At the r2SCAN+rVV10 level, C4H6CdO6 in P-1 shows an electrons per atom (filled shells, Cd 4d) of 10, a band centre from the valence band top (filled shells, Cd 4d) of -5.61 eV, an electrons per atom (filled shells, H 1s) of 0.5, a band centre from the valence band top (filled shells, H 1s) of -6.02 eV, an electrons per atom (filled shells, C 2p) of 2.4 and a band centre from the valence band top (filled shells, C 2p) of -4.73 eV.
According to DFT-r2SCAN, ErSnGe in Cmcm has a reflectance (450 nm) of 49 %, a reflectance (550 nm) of 50 %, a reflectance (633 nm) of 56 % and a reflectance (650 nm) of 56 %.
According to DFT-r2SCAN, CaCo2SbN in Cmcm has a resistivity times mean free path along worst axis of 79.9 ×10⁻¹⁶ Ω m².
According to DFT-r2SCAN, La2Zn4In3Ga in P-4m2 has an absorption of a small sphere in water (400 to 700 nm) of 13 μm²/μm³ and an absorption of a small sphere in water (700 to 1350 nm) of 5.0 μm²/μm³.
At the DFT-r2SCAN level, BaSrF4 in P4/mmm shows an elastic constant (C11) of 104 GPa, an elastic constant (C12) of 46.5 GPa, an elastic constant (C13) of 46.8 GPa, an elastic constant (C33) of 113 GPa, an elastic constant (C44) of 28.7 GPa and an elastic constant (C66) of 31.1 GPa.
According to DFT-r2SCAN, ScPt4In3 in I4/mmm has a mean Bader basin volume (Sc) of 9.9 Å³, a mean Bader basin volume (Pt) of 21.6 Å³ and a mean Bader basin volume (In) of 14.9 Å³.
According to DFT-r2SCAN, Ca3LaGa4 in P4/mmm has a volume of 25 Å³/atom.
According to DFT-r2SCAN, La2NiPdAs2 in P-6m2 has a mean Bader basin volume (La) of 21.5 Å³, a mean Bader basin volume (Ni) of 17.2 Å³, a mean Bader basin volume (Pd) of 21.0 Å³ and a mean Bader basin volume (As) of 24.2 Å³.